Calculated properties

r²SCAN run on Ir2Te3 (Pbcn) finished: formation energy = -0.28 eV atom⁻¹
r²SCAN run on Sr2TiRuO6 (Fm-3m), aluminum atom occupying a ruthenium lattice site (Al_Ru), 1/4 substitution finished: lattice parameter a = 7.797 Å, mean distance between the dopant and its 6 nearest neighbours = 1.942 Å, relative change in volume per atom = -1.312 %
GGA-PBEsol run on LiAg3Cl4 (I-42m) finished: m_e* = 0.35 m_e
r²SCAN run on KLaO2 (P63/mmc), calcium atom occupying a potassium lattice site (Ca_K), 1/8 substitution finished: energy of substitution = 0.51 eV
r2SCAN+SOC run on Sc2TaRh9 (P4/mmm) finished: electronic DOS in a window of about ±0.4 eV centered on the Fermi energy = 0.839 states/eV per atom
rSCAN run on MnN4H8Cl2 (C2/m), neutral chlorine vacancy defect (v_Cl), vs. pure elements, 45 atoms/cell (remark: doubtful: it includes the strain energy of another functional's geometry) finished: formation enthalpy = 4.44 eV
r²SCAN run on Ti4Ir4Si3Ge (Pm) finished: mass density = 10.55 g/cm3, average nearest-neighbor distance ⟨d_NN⟩ = 2.484 Å, lattice parameter a = 6.270 Å, b-axis lattice constant = 3.870 Å, lattice constant c = 7.248 Å, conventional unit-cell parameter β = 90.19 degrees
EAM (force field) run on Ti3MoCo2 (P4/mmm) finished: lowest q = 0 optical phonon frequency ν_opt (minus sign if imaginary) = 117.2 cm-1
SevenNet-l3i5 (machine-learned potential) run on Sr3RhIn3Sn2 (P-62m), (10-10) surface, 20.0 Å film finished: surface energy σ = 0.41 J m-2
SevenNet-0 (machine-learned potential) run on Zr2AuAl2 (C2/m), cadmium atom occupying a gold lattice site (Cd_Au), 1/6 substitution finished: energy of substitution = 1.36 eV
LDA run on Ca3RhIn3Ge2, (10-10)-oriented slab, thickness t ≈ 13 Å (ordered-cell indices) finished: work function Φ = 2.95 eV
HSE run on PdAl5 (I4/mcm), cadmium atom occupying an aluminum lattice site (Cd_Al) (9-fold site), 1/40 substitution finished: energy of substitution = 0.51 eV
r2SCAN+rVV10 run on Nb7Mo5 (Cmmm), neutral molybdenum vacancy defect (v_Mo) (next to 8 Nb), 24-atom simulation cell, Mo-rich chemical potentials finished: formation enthalpy = 3.25 eV
HSE run on NbWMo4 (Cmm2), (100) surface, 4.7 Å thin film finished: electronic DOS in a window of about ±0.2 eV centered on the Fermi energy = 0.779 states/eV per atom
PET-OMat-S (machine-learned potential) run on fluorite-type NiSi2, zirconium atom occupying a nickel lattice site (Zr_Ni), 1/8 substitution finished: energy of substitution = 2.23 eV
LDA run on Zn3N2 (Ia-3), germanium atom occupying a zinc lattice site (Ge_Zn), 1/24 substitution finished: calculated energy gap between occupied and unoccupied states = 0.000 eV
LDA run on MoO3 (P1), neutral oxygen vacancy defect (v_O) (site 9 of 12), 32-atom simulation cell, Mo-rich chemical potentials (remark: doubtful: it includes the strain energy of another functional's geometry) finished: formation enthalpy = 1.02 eV
LDA run on Ga3Al2P4Sb (Cm), magnesium atom occupying an aluminum lattice site (Mg_Al) (next to 4 P), 1/6 substitution (remark: doubtful: it includes the strain energy of another functional's geometry) finished: energy of substitution = 0.54 eV
GAM run on Pd3AuIn (Cmcm), (100) surface, 9.2 Å film finished: work function Φ = 4.59 eV
HISS run on Sr2YSbO6 (R-3), (11-20) surface, 8.8 Å film finished: calculated E_gap = 4.70 eV
GGA-PBEsol run on La2GaAl2Ge (P-6m2), (11-20) surface, 6.5 Å thin film finished: work function Φ = 3.78 eV
HSE run on Ca3YPt4 (I4/mmm) finished: electronic DOS in a window of about ±0.4 eV centered on the Fermi energy = 0.262 states/eV per atom
HSE run on La6In2CO (Fm-3m), phosphorus atom occupying a carbon lattice site (P_C), 1/4 substitution finished: electronic DOS in a window of about ±0.4 eV centered on the Fermi energy = 0.400 states/eV per atom
AM05 run on SiC (Imm2), neutral Si vacancy (site 3 of 3), 30-atom cell finished: electronic DOS in a window of about ±0.4 eV centered on the Fermi energy = 0.151 states/eV per atom